| Compound | Case | Theory | Remark | Result |
|---|---|---|---|---|
| gaseous SbEtCl2 | name: dichloro(ethyl)antimony | G0W0@ωB97X-D3(BJ)//ωB97X-D3(BJ) | not checked against measurements | ionization energy of occupied level 14, counted from the highest, degenerate levels grouped 24.6 eV; ionization energy of occupied level 15, counted from the highest, degenerate levels grouped 25.4 eV |
| gaseous GaH(NMe2)2 | name: bis(dimethylamido)hydridogallium | G0W0@ωB97X-D3(BJ)//ωB97X-D3(BJ) | not checked against measurements | ionization energy of occupied level 14, counted from the highest, degenerate levels grouped 22.6 eV; ionization energy of occupied level 15, counted from the highest, degenerate levels grouped 22.8 eV; ionization energy of occupied level 16, counted from the highest, degenerate levels grouped 25.5 eV; ionization energy of occupied level 17, counted from the highest, degenerate levels grouped 27.4 eV |
| gaseous InMe2(dmae) | name: (2-dimethylaminoethoxo)dimethylindium | G0W0@ωB97X-D3(BJ)//ωB97X-D3(BJ) | not checked against measurements | ionization energy of occupied level 14, counted from the highest, degenerate levels grouped 17.0 eV; ionization energy of occupied level 15, counted from the highest, degenerate levels grouped 19.2 eV; ionization energy of occupied level 16, counted from the highest, degenerate levels grouped 21.1 eV; ionization energy of occupied level 17, counted from the highest, degenerate levels grouped 21.2 eV; ionization energy of occupied level 18, counted from the highest, degenerate levels grouped 23.1 eV; ionization energy of occupied level 19, counted from the highest, degenerate levels grouped 23.3 eV |
| gaseous GaH(NMe3) | name: hydrido(trimethylamine)gallium | G0W0@ωB97X-D3(BJ)//ωB97X-D3(BJ) | not checked against measurements | ionization energy of occupied level 14, counted from the highest, degenerate levels grouped 29.4 eV |
| gaseous Te(SiMe3)2 | name: bis(trimethylsilyl)tellurium | G0W0@ωB97X-D3(BJ)//ωB97X-D3(BJ) | not checked against measurements | ionization energy of occupied level 14, counted from the highest, degenerate levels grouped 23.0 eV |
| gaseous AlH(NMe2)2 | name: bis(dimethylamido)hydridoaluminium | G0W0@ωB97X-D3(BJ)//ωB97X-D3(BJ) | not checked against measurements | ionization energy of occupied level 14, counted from the highest, degenerate levels grouped 20.1 eV; ionization energy of occupied level 15, counted from the highest, degenerate levels grouped 22.8 eV; ionization energy of occupied level 16, counted from the highest, degenerate levels grouped 27.3 eV |
| gaseous CF3NF2 | name: pentafluoromethylamine | G0W0@ωB97X-D3(BJ)//ωB97X-D3(BJ) | not checked against measurements | ionization energy of occupied level 14, counted from the highest, degenerate levels grouped 39.8 eV; ionization energy of occupied level 16, counted from the highest, degenerate levels grouped 41.2 eV |
| gaseous SnCl2(NMe2)2 | name: dichlorobis(dimethylamido)tin | G0W0@ωB97X-D3(BJ)//ωB97X-D3(BJ) | not checked against measurements | ionization energy of occupied level 14, counted from the highest, degenerate levels grouped 16.2 eV; ionization energy of occupied level 15, counted from the highest, degenerate levels grouped 17.3 eV; ionization energy of occupied level 16, counted from the highest, degenerate levels grouped 20.3 eV; ionization energy of occupied level 17, counted from the highest, degenerate levels grouped 20.7 eV; ionization energy of occupied level 18, counted from the highest, degenerate levels grouped 23.2 eV; ionization energy of occupied level 19, counted from the highest, degenerate levels grouped 24.7 eV |